{"compound": "HfTe2", "system": "atomically thin sheet", "method": "DFT-LDA", "electron work function [eV]": 4.97}
{"compound": "NbSTe", "system": "atomically thin sheet", "method": "DFT (PBEsol)", "remark": "doubtful", "electron work function [eV]": 5.04}